First-principles data

When an O monovacancy close to the am-Al2O3/beta-Ga2O3(-201) heterointerface (d = 3.7 Å from interface 1 into a-Al2O3, local coordination 3 × Al) is calculated with HSE06 hybrid DFT (remark: one site in one model; one charge is only metastable; a lower structure may be missing; this method missed its lab check; includes rebonding), the vertical level above valence band of β-Ga2O3 (charge +1 to +2) is 1.81 eV, the relaxation energy after the vertical transition from charge +1 to +2 is 2.51 eV and the ΔQ = (Σ mi ΔR_i²)^½ between charge states +2 and +1 is 10.6 amu^½ Å.